Simulation summary

* YVO₄ in Cmcm: SG4 energy per atom referenced to the I41/amd structure 88.91 meV atom⁻¹
* SrSi₂ in P-3m1: HISS (remark: doubtful: it includes the strain energy of another functional's geometry) energy per atom referenced to the I41/amd structure -54.44 meV atom⁻¹